Calculated properties

Na<sub>2</sub>BaNBr in P4/mmm, tetragonal | GGA-PBEsol | bulk modulus K: 30 GPa
FeZrO<sub>3</sub> in R3c, rhombohedral | SevenNet-0 (machine-learned potential) | bulk modulus K: 136 GPa
CuSnO3 in Pca21 | MACE-MPA-0 (machine-learned potential) | bulk modulus K: 131 GPa
ScYAl<sub>2</sub>N<sub>4</sub> in P2/m, monoclinic | PET-MAD-S 1.6 (machine-learned potential) | bulk modulus K: 203 GPa
NdFeS<sub>3</sub> in Pm-3m, cubic | PET-OMat-S (machine-learned potential) | bulk modulus K: 86 GPa
ThPdSn in F-43m, cubic | GGA-PBEsol | bulk modulus K: 109 GPa
ScAlP<sub>2</sub> in P3m1, trigonal | PET-OMat-S (machine-learned potential) | bulk modulus K: 67 GPa
In2GaAlO6 in Cm | MACE-MPA-0+D3(BJ) (machine-learned potential) | bulk modulus K: 105 GPa
ordered Sn<sub>0.5</sub>Si<sub>0.5</sub>C in P3m1, trigonal, P3m1-ordered, unlike-pair fraction 38% | PET-MAD-S 1.6 (machine-learned potential) | bulk modulus K: 173 GPa
Ga<sub>4</sub>PAs<sub>2</sub>Sb in Pm, monoclinic | PET-OMat-S (machine-learned potential) | bulk modulus K: 58 GPa
galena (PbS) | DFT-LDA | bulk modulus K: 66 GPa; vs experiment: bulk modulus 62 GPa (cubic, polycrystal, 293 K)
MgCdSn<sub>2</sub>O<sub>6</sub> in R3, rhombohedral | GGA-PBE | bulk modulus K: 132 GPa
CsCl-type CsBr in Pm-3m | GGA-PBEsol | bulk modulus K: 16 GPa; vs experiment: bulk modulus 15.5 GPa (CsCl type)
ZrV<sub>3</sub>C<sub>4</sub> in R-3m, rhombohedral | PET-MAD-S 1.6 (machine-learned potential) | bulk modulus K: 238 GPa
GaAl<sub>2</sub>B<sub>2</sub>N<sub>5</sub> in R3m, rhombohedral | PET-OMat-S (machine-learned potential) | bulk modulus K: 223 GPa
Cu<sub>2</sub>BiSb in P-6m2, hexagonal | PET-OMAD-S (machine-learned potential) | bulk modulus K: 80 GPa
BaSrAs<sub>4</sub>O<sub>12</sub> in P2/m, monoclinic | MACE-MPA-0+D3(BJ) (machine-learned potential) | bulk modulus K: 112 GPa
MoWS6 in P4mm | PET-MAD-S 1.6 (machine-learned potential) (remark: doubtful: it relaxed to a cell whose proportions differ from the given one's by over 8%) | bulk modulus K: 45 GPa
CsCeO<sub>2</sub> in P4/mmm, tetragonal | MACE-MPA-0 (machine-learned potential) (remark: doubtful: it relaxed to a cell whose proportions differ from the given one's by over 8%) | bulk modulus K: 44 GPa
CsKMgSe<sub>2</sub> in P-4m2, tetragonal | PET-OMAD-S (machine-learned potential) | bulk modulus K: 27 GPa
GaAl<sub>3</sub>As<sub>3</sub>Sb in R3m, rhombohedral | DFT-LDA | bulk modulus K: 68 GPa
InGa<sub>2</sub>As<sub>3</sub> in P3m1, trigonal | GGA-PBEsol | bulk modulus K: 63 GPa
InPS<sub>4</sub> in I-4, tetragonal | GGA-PBEsol | bulk modulus K: 27 GPa
ZnBeSeTe in P3m1, trigonal | r²SCAN | bulk modulus K: 62 GPa
CoPtAl<sub>2</sub> in Fm-3m, cubic, fixed CoNiAl<sub>2</sub> cell | r²SCAN | bulk modulus K: 299 GPa
In<sub>2</sub>AlP<sub>3</sub> in I-4m2, tetragonal, fixed In<sub>2</sub>AlAs<sub>3</sub> cell | GGA-PBEsol | bulk modulus K: 43 GPa
HgMgSeTe in R3m | GGA-PBE | bulk modulus K: 36 GPa
CdMg<sub>2</sub>Bi<sub>2</sub> in P-3m1, trigonal | DFT-LDA | bulk modulus K: 45 GPa
Ta4InTe4Se4 in F-43m | MACE-MPA-0 (machine-learned potential) | bulk modulus K: 53 GPa
Ti4Si3Ge in P2/m | PET-OMat-S (machine-learned potential) | bulk modulus K: 122 GPa
ReZn in Pm-3m, cubic, fixed MnZn cell | GGA-PBEsol | bulk modulus K: 339 GPa
fcc Ru | BLYP | bulk modulus K: 264 GPa; vs experiment: Ru (P63/mmc): bulk modulus 320.8 GPa (300 K)